How well do first-principles methods describe NHS7 (Pnma)?

Formation energy
- experiment: 89.3 kJ/mol, or 0.103 eV/atom (formation enthalpy, 298 K)
- calculated, r²SCAN+rVV10: 0.036 eV/atom

Density
- experiment: 2.01 g/cm³ (orthorhombic)
- calculated, r²SCAN+rVV10: 2.05 g/cm³